Calculated properties

crystal	symmetry	system	theory	remark	result
Ru	P6_3/mmc, hexagonal	Al-B pair (Al on Ru's site and interstitial B), 96-site supercell	PBEsol on rescaled r²SCAN geometries	not checked against measurements; the interaction reaches far, so further shells and periodic images may matter	binding energy of the lowest-energy configuration found (positive = attractive) 0.131 eV
oxygen transfer to the surface (CO2* → CO* + O*) on tetragonal WSi2(112) with Si termination and an initial O adatom density of 12.9 nm⁻²	-	1.24 nm² cell	harmonic transition-state theory on optB88-vdW//rev-vdW-DF2	the same calculation in rev-vdW-DF2 missed its lab check on clean surfaces' barriers; the surface itself rearranges; the layer rearranges into a higher form than its reference, and a lower one may exist; may include a further rebuilding of the surface	log10 of the rate constant of the forward reaction in s⁻¹ at 200 °C 0.8; log10 of the rate constant of the forward reaction in s⁻¹ at 300 °C 3.1; log10 of the rate constant of the forward reaction in s⁻¹ at 400 °C 4.7; log10(k_rev/s⁻¹) at 300 °C, per site at unit coverages -3.0; common logarithm of the reaction probability per surface collision from the gas phase at 300 °C, layer blocking not included -6.4
gaseous RhO3	-	name: rhodium trioxide	ωB97M-V//ωB97X-D3(BJ)	the double hybrid and the other functionals disagree; spin-contaminated	EA_adiab 3.79 eV
the gas-phase protolysis MoO2(acac)2 + CH3CH(CH3)OH → MoO2(CH3CH(CH3)O)(acac) + Hacac	-	Hacac: acetylacetone (enol), acac: acetylacetonate	transition-state theory with Eckart tunneling on ωB97M-V//ωB97X-D3(BJ)	this method missed its lab check on rates; overstated, as the saddle lies below the reactants	log₁₀[k_∞(100 °C)/(cm³ molec⁻¹ s⁻¹)] -13.9; log₁₀[k_∞(200 °C)/(cm³ molec⁻¹ s⁻¹)] -14.4; log₁₀[k_∞(300 °C)/(cm³ molec⁻¹ s⁻¹)] -14.7; log₁₀[k_∞(400 °C)/(cm³ molec⁻¹ s⁻¹)] -14.8
WO2(OH)-NHWO2OH + HF reaction in water (W–N cleavage, cluster model of an oxidized W nitride surface)	-	3 further explicit waters, etchant at 1 mol/L, a path on which the metal first binds the new group	PBE0-D3(BJ)/SMD//B3LYP-D4	this method missed its lab check; in ωB97M-V/SMD it lies below a neighboring minimum, so is no barrier from that side; includes the metal's uptake of water; the metal may hold too few waters; forms with a further bridge, which can be much lower, were left out	G_rel of transition state 2 (H transfer and W–N bond rupture, 25 °C, zero at the isolated reactants) -9.5 kJ mol⁻¹
W	Pm-3n, cubic	dissolved Ag	RPBE on r²SCAN geometries	the same calculation in r2SCAN missed its lab check on differences between solutes	Q_vac (equilibrium, from the most stable site) 6.01 eV
Al(CH3)3* → Al(CH3)2* + CH3* on Al/Sc-terminated Al3Sc(111) with 10.3 Sc/nm² preadsorbed	-	1.16 nm² cell	RPBE//rev-vdW-DF2	this method puts whole depositions too far uphill; the surface itself rearranges; the program warned about an electronic state	reaction energy for separately adsorbed reactants and products 0.05 eV
Si(111), with one F on each top Si atom	-	etch step (*Si)2SiF2 + Br(g) → (*Si)SiBrF2 + *Si• (Br• breaking the Si-Si back bond; once the site has reacted with 1 F2), 1.15 nm² cell	HSE06-D3(BJ)//r²SCAN+rVV10 with a ωB97M-V cluster correction	not checked against measurements; an adsorbed atom starts beneath the surface; without the halogen atom's spin-orbit coupling	adsorption energy before reaction (negative if bound) -0.12 eV
bare GaN(10-10)	-	ordered monolayer of the sulfonic acid C12H26O3S (R-SO3H → RSO3* + H*, R = dodecyl, H* on a surface anion), 3.04 molecules per nm², 1 per cell	optB88-vdW on rev-vdW-DF2 geometries	this kind of calculation missed its lab check; such changes were mostly too negative	Φ_coated − Φ_uncoated (step in E_vac at zero band bending) -0.39 eV
substrate-free Hf0.5Zr0.5O2 film 5 cation layers thick, cut parallel to the (101) plane of the tetragonal P42/nmc crystal	-	indexed on a 3.6 × 3.6 × 5.2 Å cell, Hf and Zr in alternate planes, with 1 NH3 taken up on each face per 45 Å² cell	r²SCAN+rVV10	not checked against measurements; the bare film is only metastable; it may have no barrier to the lower form; only metastable	[E(slab + n NH3) − E(bare slab) − n E(NH3)]/n -1.382 eV
CoSi2	Fm-3m	P trapped at a vacancy of Co, P next to 8 Si	r²SCAN+rVV10 on rescaled r²SCAN geometries	not checked against measurements	binding energy of interstitial phosphorus to the vacancy excluding ZPE (positive for attraction) 1.83 eV; P–vacancy binding energy (relative to interstitial P, positive for attraction, with r2SCAN ZPE correction) 1.84 eV
non-crystalline In-Ga oxide of metal composition In:Ga = 1:5	-	Ga atom (with a share of the trapped electrons; neighbours O at 1.90, 1.92 and 1.98 Å; nearest metal Ga at 2.54 Å; 2.54 Å from the defect) at interstitial H (charge -1; as a hydroxyl; nearest metals Ga at 2.4 Å, Ga at 2.5 Å, Ga at 2.5 Å, Ga at 2.7 Å and Ga at 2.8 Å)	DFT (r2SCAN)	a learned potential made the glass; metals trap two of the electrons, and in HSE06 such forms are almost never as stable as charge +1	additional s electron count in the atom's sphere compared with its defect-free value 0.14
the reaction Al(N(CH3)3)* → Al* + N(CH3)3* on Al-terminated NiAl(100)	-	-	harmonic transition-state theory on rev-vdW-DF2	this method missed its lab check on barriers	log10 of the rate constant of the forward reaction in s⁻¹ at 200 °C 4.8; log10 of the rate constant of the forward reaction in s⁻¹ at 300 °C 6.4; log10 of the rate constant of the forward reaction in s⁻¹ at 400 °C 7.4; log10(k_rev/s⁻¹) at 300 °C, per site at unit coverages 6.9
initially bare Cu(100), after adsorbing 7.9 F per nm²	-	removal of one surface atom as CuF2(g), 1.01 nm² cell	r²SCAN+rVV10	not checked against measurements; an upper bound	energy of removal at the most favourable site found, using surface ligands where any are needed 4.07 eV
SiMe4 adsorbed on a free monolayer of WS2	-	coverage 0.72 per nm², intact	RPBE-D3//r²SCAN+rVV10	not checked against measurements	adsorption energy (negative if bound) -0.44 eV
adsorbate-free Ir(111)	-	band of the bend of CH bonded to two C and Pt (mixed with the bend of CH bonded to two C and Ir; C-C stretch of CH bonded to two C and Pt; the 2nd highest in wavenumber of 4 such; one mode per cell) at the reacting site after the step Pt(MeCp)Me3 → Pt(MeCp)Me2* + Me*, 1.0 nm² cell	DFT (PBEsol)	not checked against measurements; other bonds also changed, which the equation doesn't show; the product may have lower forms	IR intensity per cell with the field normal to the surface 0.0 km/mol